Computed values

We ran HSE06 on Pb_Zn in wurtzite zinc(II) oxide (charge +1, spin 1/2, about C3v symmetry, nucleus: O with 4 Zn at 1.98 to 2.02 Å, 3.16 Å from the atom with the most spin) and found that its isotropic ¹⁷O hyperfine coupling a is -3.29 MHz, its axial ¹⁷O hyperfine coupling b (A∥ = a + 2b) is -1.75 MHz, its quadrupole coupling eQVzz/h of ¹⁷O is 0.39 MHz, its field-gradient asymmetry η is 0.00, its net spin on the atom (in its Voronoi cell) is 0.010 electrons and its net p spin on the atom (in its PAW sphere) is 0.007 electrons.
When Os on Hf's site in monoclinic HfO2 (P21/c) (charge -3, spin 1/2, about C1 symmetry, nucleus: O with 3 Hf at 2.05 to 2.14 Å, 3.21 Å from the atom with the most spin) is calculated with r2SCAN on HSE06 geometries (remark: this charge is never the stable one; in a test radical the isotropic part was over 25% off the all-electron value), the isotropic ¹⁷O hyperfine coupling a is -2.43 MHz and the axial ¹⁷O hyperfine coupling b (A∥ = a + 2b) is -1.00 MHz.
We ran HSE06 on the V_O–F_O pair in hexagonal lanthanum(III) oxide (charge -3, spin 1, on the O site with 6 La at a mean 2.73 Å and the O site with 4 La at a mean 2.39 Å, about C1 symmetry, nucleus: O with 4 La at 2.30 to 2.46 Å, 2.43 Å from the atom with the most spin) (remark: the ground state is unsure) and found that its isotropic ¹⁷O hyperfine coupling a is -1.59 MHz, its axial ¹⁷O hyperfine coupling b (A∥ = a + 2b) is 1.47 MHz, its quadrupole coupling eQVzz/h of ¹⁷O is -1.21 MHz, its field-gradient asymmetry η is 0.88, its net spin on the atom (in its Voronoi cell) is 0.118 electrons and its net p spin on the atom (in its PAW sphere) is 0.022 electrons.
When Ca on Ga's site next to a vacancy of O in β-Ga2O3 (C2/m) (charge +3, spin 1, on the Ga site with 4 O at a mean 1.84 Å and the O site with 3 Ga at a mean 1.91 Å, about C1 symmetry, nucleus: O with 2 Ga at 1.91 to 2.07 Å and 1 Ca at 2.37 Å, with the most spin, mean of 2 alike) is calculated with PBEsol on HSE06 geometries, the isotropic ¹⁷O hyperfine coupling a is -14.6 MHz, the axial ¹⁷O hyperfine coupling b (A∥ = a + 2b) is -46.4 MHz, the quadrupole coupling eQVzz/h of ¹⁷O is -7.55 MHz and the net spin on the atom (in its Voronoi cell) is 0.619 electrons.